crystal & space group & case & method & remark & result \\
\hline
previously adsorbate-free (110) face of rutile-structure GeO₂ loaded with 8.4 HBr per square nanometer & - & A = 1.07 nm² per surface cell & RPBE//r²SCAN+rVV10 & a rebuilt layer, which a real surface needn't reach; sensitive to the slab's thickness & ΔE_vac vs. the unmodified surface (referenced to the potential deep in the slab) -1.41 eV \\
oxygen vacancy near the interface between Al₂O₃ and As-terminated In₀.₅Ga₀.₅As(001) & - & 3.6 Å into the amorphous Al2O3 from interface 2, the lower As-terminated (001) face of In0.5Ga0.5As against Al2O3, at a site bonded to 3 Al, Fermi level at the VBM of In0.5Ga0.5As, against O2 molecules & hybrid DFT (HSE06) & one site in one model; includes a wider rearrangement of the stack; not converged with the cell's size; not checked against measurements & E_form(q = 0) 6.46 eV \\
AlI₃* → AlI₂* + I* on Al/Sc-terminated Al₃Sc(111) with 2.5 acac per nm² & - & 2.03 nm² cell, acac: acetylacetonate & harmonic transition-state theory on r²SCAN+rVV10//rev-vdW-DF2 & the same calculation in rev-vdW-DF2 missed its lab check on clean surfaces' barriers; the layer rearranges into a higher form than its reference, and a lower one may exist; an adsorbed state may be short-lived; may be too fast, as any rise to the separated fragments isn't counted & log10(k_f/s⁻¹) at 200 °C 11.7; log10(k_f/s⁻¹) at 300 °C 11.7; log10(k_f/s⁻¹) at 400 °C 11.8 \\
amorphous In-Zn oxide (In:Zn = 5:1) & - & Zn atom (bonded to 4 O at 1.94 to 2.04 Å), defect-free, quenched sample 5 & HSE06 on r²SCAN geometries & such values missed their lab check; a learned potential made the glass; the sign means little, as η is near 1 & electric quadrupole interaction constant C_Q(⁶⁷Zn) 15.4 MHz \\
clean Rh(111) single-crystal surface & - & ordered monolayer of the carboxylic acid C3H6O2 (R-COOH → RCOO* + ½ H2, R = ethyl) & optB88-vdW on rev-vdW-DF2 geometries & this kind of calculation missed its lab check & grafting density giving the lowest per-molecule energy (of 4.02, 4.6 and 5.36) 4.60 molecules/nm² \\
C & Fd-3m & Mg on C's site next to O on C's site, charge 0, spin 1, about Cs symmetry, nucleus: C with 4 C at 1.53 to 1.55 Å, 2.32 Å from the atom with the most spin, mean of 2 alike & hybrid DFT (HSE06) & the ground state is unsure & smallest-magnitude principal component of the carbon-13 HFC tensor 19.0 MHz; intermediate-magnitude principal value of the ¹³C hyperfine tensor 19.1 MHz; ¹³C hyperfine tensor eigenvalue with the largest absolute value 26.9 MHz; core-polarization contribution to the ¹³C isotropic hyperfine coupling constant -2.21 MHz \\
bare CoSi₂(111) slab whose topmost trilayer is Si–Co–Si & - & N atom (bonded to 2 C and Ta, and to Si of the surface) of intact adsorbed Ta(NMe2)5, at a coverage of 0.91/nm² & PBEsol ΔSCF on r²SCAN+rVV10 geometries & not checked against measurements; at best metastable, as a reacted form is lower & core-level N 1s binding-energy shift (relative to N bonded to 2 C and Ta in gaseous Ta(NMe2)5, a mean over 5 such atoms, after adding the adsorbate-free surface's work function) 1.26 eV \\
reaction of adsorbed cyclo[CCH(O)CH₂CH₂CHCHCH₂CH₂] with adsorbed O to adsorbed cyclo[CCH(O)CH₂CH₂CCHCH₂CH₂] and OH on Ir(100) & - & - & harmonic transition-state theory on RPBE//rev-vdW-DF2 & - & log10(k_f/s⁻¹) at 200 °C, per site at unit coverages 0.2; log10(k_f/s⁻¹) at 300 °C, per site at unit coverages 2.5; log10(k_f/s⁻¹) at 400 °C, per site at unit coverages 4.1; log10 of the reverse rate coefficient in s⁻¹ per surface site at 300 °C, for unit coverages of the reacting species -2.5 \\
H at an interstitial site in amorphous In-Nb oxide (In:Nb = 5:1 at. ratio) & - & 12 sampled electron trap sites, E_F at the CBM & HISS & a learned potential made the glass; not checked against measurements; single trapped electrons weren't searched, and may be lower in hybrids & fraction of sites with thermodynamically stable charge state +1 83 %; fraction of sites with thermodynamically stable charge state -1 17 % \\
β-silicon nitride & - & Rh atom occupying a Si lattice site, charge -2, spin 3/2, about Cs symmetry, nucleus: N with 2 Si at 1.64 to 1.65 Å and 1 Rh at 2.00 Å, 2.0 Å from the atom with the most spin & DD-PBE0 on HSE06 geometries & - & a_iso(¹⁴N) 7.32 MHz; nitrogen-14 anisotropic hyperfine parameter (A∥ − a)/2 -1.34 MHz; e²Qq/h (¹⁴N) -1.26 MHz; Voronoi spin population of the atom 0.182 electrons \\
TaCl₅ adsorption on the pristine TiN(111) slab with Ti termination & - & 1.08 intact molecules per nm² & r²SCAN+rVV10 & the program warned about an electronic state; may include a change of the slab's magnetic state; the slab's magnetism is unchecked; the slab's magnetism is probably much exaggerated; at best metastable, as a reacted form is lower in r2SCAN+rVV10 & Bader charge on the adsorbate (net, positive for electron loss) -2.72 e; change in surface work function due to the adsorbate 0.26 eV; adsorbate magnetic moment, Hirshfeld spin analysis, magnitude 0.46 Bohr magnetons \\
hydrolysis of the Zr–O bond in the ZrO₂ cluster model ZrF₃-OZr(OH)₃ by H2O in aqueous solution & - & microsolvated by 3 additional waters, hydrolysis in pure water & PBE0-D3(BJ)/SMD//B3LYP-D4 & this method missed its lab check; the change with temperature is unreliable; the metal has fewer neighbors than in many solids, so may react far more easily than its film; the metal may hold too few waters; ωB97M-V's barriers on metals are below measured ones; forms with a further bridge, which can be much lower, were left out & log10(k_Eyring/s⁻¹) per bond at 80 °C in pure water 6.3; log10(k_Eyring/s⁻¹) per bond at 160 °C in pure water 7.6 \\